Simulation summary

okayamalite (Ca2SiB2O7) by DFT-r2SCAN -> Debye mean of the sound speeds 5.90 km/s, highest sound speed in any direction 9.88 km/s, lowest sound speed in any direction 4.88 km/s, acoustic impedance of a polycrystal 30.5 MRayl, least lattice thermal conductivity at 300 K by Cahill's model 1.60 W/(m K)
Ba3VO5 (I4/mcm) by r2SCAN+U -> Debye mean of the sound speeds 2.74 km/s, highest sound speed in any direction 5.04 km/s, lowest sound speed in any direction 1.91 km/s, acoustic impedance of a polycrystal 26.7 MRayl, least lattice thermal conductivity at 300 K by Cahill's model 0.73 W/(m K)
ordered Mg0.5Hg0.5Te (R3m) by DFT-r2SCAN -> Debye mean of the sound speeds 1.70 km/s, highest sound speed in any direction 3.37 km/s, lowest sound speed in any direction 1.17 km/s, acoustic impedance of a polycrystal 18.0 MRayl, least lattice thermal conductivity at 300 K by Cahill's model 0.32 W/(m K)